Computed values

crystal, system, method, remark, result
perovskite LaAlO3, "(111) film at -2% biaxial strain, space group C2/m, pseudocubic axes a ≤ b ≤ c, single domain at 0 K and fixed strain", GGA-PBEsol, not checked against measurements, mean static permittivity 23.7; static permittivity normal to the film 25.1; static permittivity along a 23.6; static permittivity along b 23.8; static permittivity along c 23.7
"Ce-doped m-HfO2 (P21/c), 12.5 cat% Ce", "epitaxially strained to the (111) plane of the polar phase at +2% biaxial strain, in its own lowest-energy orientation, single Hf28Ce4O64 SQS", LDA, not checked against measurements, "mean static permittivity (at fixed strain) 20.7; static permittivity normal to the film (at fixed strain, with its long axis at about 55° to the film's normal, its twofold axis at about 55° to the film's normal and the normal within its obtuse angle) 21.5; mean optical permittivity 5.50; lowest principal static permittivity (at fixed strain) 18.1; middle principal static permittivity (at fixed strain) 21.3; highest principal static permittivity (at fixed strain) 22.6"
ZrO2 in the tetragonal P42/nmc structure with Sc replacing 6.25% of the cations and F replacing 3.12% of the anions, "0 GPa, Zr30Sc2O62F2 quasirandom supercell, single configuration", HSE06, the same calculation in r2SCAN+rVV10 missed its lab check, mean static permittivity (at fixed strain) 52.1; lowest principal static permittivity (at fixed strain) 18.6; middle principal static permittivity (at fixed strain) 66.3; highest principal static permittivity (at fixed strain) 71.2
Mg-doped rutile TiO2 with 1 Mg replacing Ti and 1 O vacancy per 8 formula units, "pseudomorphic (101) film on MoO2, lowest-energy arrangement identified, space group P1, parent rutile axes, single-domain constant-strain response at 0 K", r2SCAN+rVV10 with PBEsol's Born charges and ε∞, "this method missed its lab check; for one orientation of the dopants; the cell is polar, so this may be a frozen ferroelectric's response; undoped rutile TiO2 comes out much too soft", mean static permittivity 93.7; static permittivity normal to the film 78.5; static permittivity along a 83.3; static permittivity along b 70.5; static permittivity along c 127
monoclinic (P21/c) ZrO2 with Mg on 3.12% of the cation sites and compensating vacancies on 1.56% of the O sites, "clamped to the polar phase's (001) plane at +1% biaxial strain, in its own lowest orientation, one quasi-random Zr31MgO63 cell", r²SCAN, not checked against measurements, "mean static permittivity (at fixed strain) 20.5; static permittivity normal to the film (at fixed strain, with its long axis along the film's normal and its twofold axis in the film's plane) 17.1; mean optical permittivity 4.80; lowest principal static permittivity (at fixed strain) 16.9; middle principal static permittivity (at fixed strain) 22.0; highest principal static permittivity (at fixed strain) 22.6"
N-doped tetragonal (P42/nmc) HfO2 with N on 6.25% of anion sites and charge-compensating O vacancies on 3.12% of O sites, "variable-cell relaxation to zero stress, Hf32O58N4 supercell", r2SCAN+rVV10, "this method missed its lab check; the tetragonal cell is distorted, and is tetragonal only on average", mean static permittivity (at fixed strain) 31.6; lowest principal static permittivity (at fixed strain) 21.3; middle principal static permittivity (at fixed strain) 33.6; highest principal static permittivity (at fixed strain) 39.9
N-substituted m-phase ZrO2 (P21/c) with an anion-site N fraction of 6.25% and a compensating O-vacancy fraction of 3.12%, "variable-cell relaxation to zero stress, Zr32O58N4 supercell", GGA-PBEsol, -, mean static permittivity (at fixed strain) 20.6; lowest principal static permittivity (at fixed strain) 18.0; middle principal static permittivity (at fixed strain) 21.3; highest principal static permittivity (at fixed strain) 22.4
Hf0.5Zr0.5O2 in the tetragonal P42/nmc structure with La replacing 3.12% of the cations and F replacing 1.56% of the anions, "0 GPa, Zr16Hf15LaO63F quasirandom supercell, single configuration", r²SCAN, the same calculation in r2SCAN+rVV10 missed its lab check; functionals disagree widely, mean static permittivity (at fixed strain) 70.8; lowest principal static permittivity (at fixed strain) 18.7; middle principal static permittivity (at fixed strain) 86.6; highest principal static permittivity (at fixed strain) 107.2
"tetragonal P42/nmc phase of ZrO2 with Nb substituting on 12.5% of the cation sublattice, charge-balanced by vacancies on 3.12% of the cation sites", "0 GPa, Zr27Nb4O64 quasirandom supercell, single configuration", r²SCAN, "the same calculation in r2SCAN+rVV10 missed its lab check; the tetragonal cell is distorted, and is tetragonal only on average", mean static permittivity (at fixed strain) 49.4; lowest principal static permittivity (at fixed strain) 20.7; middle principal static permittivity (at fixed strain) 61.5; highest principal static permittivity (at fixed strain) 65.9
Ce-doped tetragonal ZrO2 (P42/nmc) with 6.25% of the cation sites substituted, "0 GPa, Zr30Ce2O64 quasirandom supercell, single configuration", GGA-PBEsol, the same calculation in r2SCAN+rVV10 missed its lab check, mean static permittivity (at fixed strain) 49.5; lowest principal static permittivity (at fixed strain) 21.1; middle principal static permittivity (at fixed strain) 62.2; highest principal static permittivity (at fixed strain) 65.1
"boron-doped HfO2 in the polar Pca2_1 phase, B on 12.5% of cation sites with compensating V_O on 3.12% of O sites", "0 GPa, Hf28B4O62 quasirandom supercell, single configuration", LDA, -, mean static permittivity (at fixed strain) 19.8; static permittivity along the long axis a (at fixed strain) 17.5; static permittivity along b (at fixed strain) 20.1; static permittivity along the polar axis c (at fixed strain) 21.9
tetragonal (P42/nmc) HfO2 with Al on 3.12% of the cation sites and Nb on 3.12% of the cation sites, "stress-free, one quasi-random Hf30AlNbO64 cell", HSE06, "the same calculation in r2SCAN+rVV10 missed its lab check; the tetragonal cell is distorted, and is tetragonal only on average; the cell is held, and may deform if free; functionals disagree widely", mean static permittivity (at fixed strain) 22.6; lowest principal static permittivity (at fixed strain) 15.8; middle principal static permittivity (at fixed strain) 25.0; highest principal static permittivity (at fixed strain) 27.0